DFT results

formula; space group; case; method; remark; net spin moment [μ_B/atom]
zinc vanadium nitride Zn4VN4; #215; P = 10 GPa; TPSS; -; 0.11
vanadium iron nitride VFeN2; #115; uniaxially strained by -3% along [100]; DFT-PBE; -; 0.11
FeCuBC; #38; -; DFT (LDA); not the ground state; 0.00
bismuth iron aluminum oxide Bi2FeAlO6; #146; uniaxially strained by +1.2% along [1-100]; DFT-PBE; not the ground state; 0.50